Crystal, Functional, Remark, Reaction energy for separately adsorbed reactants and products [eV]
reaction Ti(N(CH3)2)3(Cp)* → Ti(N(CH3)2)2(Cp)* + N(CH3)2* on Si/Ti-terminated C54-TiSi2(131) (axes a < b < c), r2SCAN+rVV10//rev-vdW-DF2, "this method puts whole depositions too far uphill; an adsorbate's ring lies on the surface, and has nearly left its metal", -2.31